Computed values

formula, symmetry, functional, V/N [A^3/atom]
VNiB, Pnma, PBEsol, 9.3
UNi, I2₁3, r2SCAN, 16.0